First-principles data

compound	case	functional	remark	result
Ni(tmeda)(CH3)Cl adsorbed on Al-terminated NiAl(100)	tmeda: tetramethylethylenediamine	rev-vdW-DF2	this method missed its lab check; a bond is so stretched that an adsorbate may be little more than its pieces	formation energy (against Ni(s), CH4(g), NH3(g), HCl(g) and H2(g)) 2.72 eV
an O vacancy near the interface of Al2O3 on In0.5Ga0.5As(110)	4.2 Å into the amorphous Al2O3 from interface 2, the lower (110) face of In0.5Ga0.5As against Al2O3, at a site bonded to 3 Al, Fermi level at the VBM of In0.5Ga0.5As, against O2 molecules	HSE06	one site in one model; not checked against measurements	formation energy (charge +1) 6.05 eV; formation energy (charge 0) 6.47 eV
OH adsorbed on (110)-oriented, Al/Co-terminated CoAl after prior adsorption of 6.6 AlCl per nm²	0.91 nm² cell	RPBE//rev-vdW-DF2	the same calculation in rev-vdW-DF2 missed its lab check on clean surfaces	formation energy (against H2O(g) and H2(g)) -0.08 eV; change in adsorption energy from the clean surface (positive if weaker) 0.22 eV
Ga vacancy near the SiO2/Al0.25Ga0.75N interface, polar faces	5.8 Å into the Al0.25Ga0.75N from interface 1, the metal face, (0001), of Al0.25Ga0.75N against SiO2, at a site bonded to 4 N, Fermi level at the VBM of Al0.25Ga0.75N, against α-Ga	r2SCAN	one site in one model; not converged with the cell's size; an unsure charge correction; not checked against measurements	formation energy (charge -2) 9.12 eV; formation energy (charge -3) 10.76 eV
H interstitial near the interfaces of a HfO2/SiO2/Si(110) gate stack	3.4 Å into the Si from interface 1, the upper (110) face of Si against SiO2, bonded to 2 Si at charge +1, bonded to 1 Si at charge -1, Fermi level at the VBM of Si, against H2 molecules	HISS	one site in one model; its depth differs with its charge; not checked against measurements	formation energy (charge -1) 2.86 eV
hydrogen interstitial close to the amorphous ZrO2/amorphous Al2O3 interface	4.2 Å into the amorphous ZrO2 from interface 2, bonded to 1 O at charge +1, bonded to 2 Zr at charge -2, Fermi level at the VBM of amorphous ZrO2, against H2 molecules	r2SCAN	one site in one model; not checked against measurements	formation energy (charge +1) -2.28 eV; formation energy (charge -1) 3.36 eV; formation energy (charge -2) 7.37 eV
interstitial hydrogen near the interface between HfO2 and Ge(001)	0.4 Å into the Ge from interface 2, the lower (001) face of Ge against HfO2, bonded to 1 O at charge +1, bonded to 1 O at charge -1, Fermi level at the VBM of Ge, against H2 molecules	HSE06	one site in one model; its depth differs with its charge; not checked against measurements	formation energy (charge +1) -1.14 eV
F_i in a-InGaZnO4	at a site where it rests at charge -1 as a fluoride ion, with F bonded to Zn at 2.01 Å, Zn at 2.10 Å, In at 2.27 Å, Fermi level at the conduction band minimum, against ½F2	r2SCAN	a learned potential made the glass; not checked against measurements; one site in one model; includes a lasting rearrangement of the glass	formation energy (charge -1) -3.06 eV
adsorbed COOH on Ir(211) (cyclopentadienyl precoverage 1.6 nm⁻²)	1.82 nm² cell	optB88-vdW//rev-vdW-DF2	the same calculation in rev-vdW-DF2 missed its lab check on clean surfaces	formation energy (against H2O(g), CH4(g) and H2(g)) 0.49 eV
adsorbed SiHI2 on Si-terminated Mo5Si3(110)	-	r²SCAN+rVV10//rev-vdW-DF2	the same calculation in rev-vdW-DF2 missed its lab check	formation energy (against HI(g), SiH4(g) and H2(g)) -3.37 eV
As on Ga's site near the interface of HfO2 on GaAs(110)	4.9 Å into the GaAs from interface 2, the lower (110) face of GaAs against HfO2, at a site bonded to 4 As, Fermi level at the VBM of GaAs, against grey As and α-Ga	HSE06	one site in one model; a hybrid's energy for a metal is a doubtful reference; not checked against measurements	formation energy (charge +2) 1.56 eV; formation energy (charge +1) 1.83 eV; formation energy (charge 0) 2.46 eV; formation energy (charge -1) 4.03 eV; formation energy (charge -2) 4.95 eV
interstitial hydrogen near the interface of a HfO2/SiO2 stack on Si0.75Ge0.25(001) strained to the Si lattice	0.0 Å into the Si0.75Ge0.25 from interface 1, the upper (001) face of Si0.75Ge0.25 against SiO2, bonded to 1 Ge + 1 Si at charge +1, bonded to 1 Si at charge -1, Fermi level at the VBM of Si0.75Ge0.25, against H2 molecules	HISS	one site in one model; not checked against measurements	formation energy (charge +1) 0.26 eV; formation energy (charge 0) 0.86 eV; formation energy (charge -1) 1.87 eV
cyclic fragment cyclo[CH2CH2CHCHCH2CHCHCH] adsorbed at the Al/Cu-terminated (101) facet of θ-CuAl2	-	r²SCAN+rVV10//rev-vdW-DF2	the same calculation in rev-vdW-DF2 missed its lab check	formation energy (against CH4(g) and H2(g)) 8.70 eV
S substituting for O near the interface of amorphous HfO2 on single-layer MoS2	0.9 Å into the amorphous HfO2 from interface 2, at a site bonded to 3 Hf, Fermi level at the VBM of monolayer MoS2, against orthorhombic S8 and O2 molecules	HSE06+D3(BJ)	one site in one model; includes a wider rearrangement of the stack; not converged with the cell's size; an unsure charge correction; not checked against measurements	formation energy (charge +6) -6.69 eV
adsorbed CH3CH2CH2CH2 on Al-terminated Ni2Al3(10-11)	-	optB88-vdW//rev-vdW-DF2	the same calculation in rev-vdW-DF2 missed its lab check	formation energy (against CH4(g) and H2(g)) 1.52 eV
CH2OH adsorbed on Rh(111) precovered with 3.0 PF3 per nm²	1.01 nm² cell	rev-vdW-DF2	this method missed its lab check on clean surfaces	formation energy (against CH4(g), H2O(g) and H2(g)) 0.80 eV; change in adsorption energy from the clean surface (positive if weaker) -0.11 eV
Ga vacancy near the interface between Al2O3 and Ga-terminated GaAs(001)	3.2 Å into the GaAs from interface 1, the upper cation-terminated (001) face of GaAs against Al2O3, at a site bonded to 4 As, Fermi level at the VBM of GaAs, against α-Ga	HSE06	one site in one model; includes a wider rearrangement of the stack; the defect moves or rebonds away from this site; not converged with the cell's size; a hybrid's energy for a metal is a doubtful reference; not checked against measurements	formation energy (charge +3) 0.86 eV; formation energy (charge +2) 1.18 eV; formation energy (charge +1) 1.32 eV
interstitial hydrogen near the interface between GeO2 and Ge(111)	5.8 Å into the amorphous GeO2 from interface 1, bonded to 1 O at charge +1, bonded to 1 O at charge -1, Fermi level at the VBM of Ge, against H2 molecules	HSE06	one site in one model; includes a wider rearrangement of the stack; the H stays a proton, with its electrons on the stack's own atoms; not checked against measurements	formation energy (charge -1) 1.52 eV
Al on Si's site near the interface of SiO2 on Si3N4	1.1 Å into the amorphous SiO2 from interface 2, at a site bonded to 1 N + 3 O, Fermi level at the VBM of amorphous Si3N4, against fcc Al and Si	r2SCAN	one site in one model; not checked against measurements	formation energy (charge -1) 0.91 eV
CH2CH2OH adsorbed on Ru(0001) precovered with 3.1 Me-amd per nm²	1.59 nm² cell, Me-amd: N,N'-dimethylacetamidinate	RPBE//rev-vdW-DF2	the same calculation in rev-vdW-DF2 missed its lab check on clean surfaces	formation energy (against CH4(g), H2O(g) and H2(g)) 4.38 eV
atomic C adsorbed on Ru/Si-terminated CsCl-type RuSi(110) precovered with 6.2 CO per nm²	0.97 nm² cell	optB88-vdW//rev-vdW-DF2	the same calculation in rev-vdW-DF2 missed its lab check on clean surfaces	formation energy (against CH4(g) and H2(g)) 2.24 eV; change in adsorption energy from the clean surface (positive if weaker) 0.06 eV
atomic O adsorbed on Si-terminated PtSi(011) (axes b < a < c) precovered with 15.8 Si per nm²	1.58 nm² cell	RPBE//rev-vdW-DF2	the same calculation in rev-vdW-DF2 missed its lab check on clean surfaces; the search may have missed a lower arrangement of the layer	formation energy (against H2O(g) and H2(g)) -0.56 eV
N on O's site near the interface of amorphous SiO2 on amorphous InGaZnO4	1.3 Å into the amorphous InGaZnO4 from interface 1, at a site bonded to 1 Ga + 2 In, Fermi level at the VBM of amorphous InGaZnO4, against N2 molecules and O2 molecules	r2SCAN	one site in one model; not checked against measurements	formation energy (charge 0) 4.51 eV; formation energy (charge -1) 5.83 eV
P_ad on the Al/Ru-terminated (110) facet of RuAl	-	RPBE//rev-vdW-DF2	the same calculation in rev-vdW-DF2 missed its lab check	formation energy (against PH3(g) and H2(g)) -1.62 eV